First-principles data

Compound  System  Theory  Remark  Core-level O 1s binding energy (from the vacuum level of the adsorbate-free surface, calibrated to one measured line) [eV]  Core-level O 1s binding-energy shift (relative to the substrate's own line) [eV]
OH-terminated amorphous SiO2 (4.1 OH nm⁻²)  surface O atom (bonded to Si, and to Hf of the adsorbate; 0.6 Å below the adsorbate-free surface's top heavy atom) beside the adsorbed product of the step O-H* + O-Hf(OMe)3* → (O)2Hf(OMe)2* + MeOH (earlier: Hf(OMe)4 monomer binds at O-H and loses OMe as MeOH), 0.69 nm⁻² coverage  HSE06 ΔSCF on r²SCAN+rVV10 geometries  its lab check passed, but had no case like this; one small patch, and a learned potential made the glass; the surface is metastable, as it has a lower form; the product may have lower forms  536.74  -1.43